First-principles data

When KBi (P4/mmm) is calculated with r²SCAN, for the best-conducting or the mean polarisation, the energy ħω_pl of the lowest plasma resonance (highest-conductivity or mean polarisation) is 3.65 eV. When NaPdCd2 (Fm-3m) is calculated with r2SCAN, the formation energy from the elements is -0.24 eV atom⁻¹. We ran HSE06 on CsPbF3 (R3c) and found that its electronic dielectric constant is 2.62, its frequency of the lowest-lying optical mode is 50 cm⁻¹ and its highest phonon frequency is 401 cm⁻¹. When barium iron tantalate (P4/mmm) (element: Fe) is calculated with r²SCAN+U+V (U and V by linear response), the highest r2SCAN+U+V on-site magnetic moment is 3.98 Bohr magnetons.